DFT results

crystal; space group; method; result
IrLaSn2; #71; r2SCAN; mean interband ε2 from 800 to 2500 nm 25
Au4Pd3Y; #71; r2SCAN; "elastic constant (C11) 176 GPa; elastic constant (C12) 131 GPa; elastic constant (C13) 126 GPa; elastic constant (C22) 179 GPa; elastic constant (C23) 124 GPa; elastic constant (C33) 184 GPa"
Al2FeHf2V; #38; r2SCAN; states at the Fermi level 0.69 per eV per atom
Ti2MnCo3; Cmmm; r2SCAN; "permittivity at 633 nm (ε1) 19; permittivity at 633 nm (ε2) 21"